r²SCAN+rVV10 predicts that monoclinic Cd4Sb3As (P2_1) has a ρ_calc of 6.73 g/cm³, an energy relative to competing phases of 8 meV atom⁻¹ and a cohesive energy per atom of 2.19 eV/atom. r²SCAN predicts that orthorhombic palladium bromide (PdBr2) (Pnnm) has a ρ_calc of 5.12 g/cm³, an energy relative to competing phases of 25 meV atom⁻¹ and a cohesive energy per atom of 2.66 eV/atom. In the lab, PdBr2 (P21/c) shows a density of 5.17 g/cm³ (289 K) and a cohesive energy of 2.47 eV per atom (heats of formation). r²SCAN+rVV10 gives LiGe3N4 (Pca21) a ρ_calc of 5.00 g/cm³, an energy relative to competing phases of 25 meV atom⁻¹ and a cohesive energy per atom of 4.53 eV/atom. r²SCAN+rVV10 predicts that monoclinic Al2CuNaTe4 (C2) has a ρ_calc of 4.52 g/cm³, an energy relative to competing phases of 40 meV atom⁻¹ and a cohesive energy per atom of 3.41 eV/atom. PBEsol predicts that tetragonal Zr3Si2 (P4/mbm) has a ρ_calc of 6.02 g/cm³, an energy relative to competing phases of -32 meV atom⁻¹ and an electronic DOS g(EF) of 0.81 per eV per atom. As measured, it has a density of 5.88 g/cm³ (U3Si2 type). r²SCAN predicts that orthorhombic Ga2ZnIr2RuGe2 (Pnna) has a ρ_calc of 11.55 g/cm³, an energy relative to competing phases of 33 meV atom⁻¹ and a cohesive energy per atom of 4.80 eV/atom. r²SCAN gives rhombohedral scandium trialuminide (ScAl3) (R-3m) a ρ_calc of 3.06 g/cm³, an energy relative to competing phases of 11 meV atom⁻¹, a cohesive energy per atom of 4.17 eV/atom and an electronic DOS g(EF) of 0.30 per eV per atom. Experiment gives ScAl3 (Pm-3m) a density of 3.032 g/cm³ (X-ray density). r²SCAN gives tetragonal MoMgPbSrO6 (I-4) a ρ_calc of 6.83 g/cm³, an energy relative to competing phases of 64 meV atom⁻¹ and a cohesive energy per atom of 5.33 eV/atom.